First-principles data

When Bi₂Au₃Rb₂Cs (R-3m) is calculated with DFT (r2SCAN), the formation energy per atom is -0.47 eV/atom. We ran DFT (r2SCAN) on Ga₂Cu₂O₅ (Pna2₁) and found that its calculated bandgap is 1.18 eV. We ran r²SCAN+rVV10 on OsCr₃O₆F₂ (Immm) and found that its density is 6.47 g cm⁻³, its ΔE vs. competing phases is 30 meV atom⁻¹ and its E_coh is 5.45 eV/atom. We ran DFT (r2SCAN) on MoAlO₃ (R-3) and found that its density is 5.83 g cm⁻³, its ΔE vs. competing phases is 54 meV atom⁻¹ and its E_coh is 6.10 eV/atom.